First-principles data

According to rigid-ion Morse (force field), GeSi2O6 [C222] (under biaxial strain of +1% in the (100) plane) has a volume of 15.0 Å³/atom.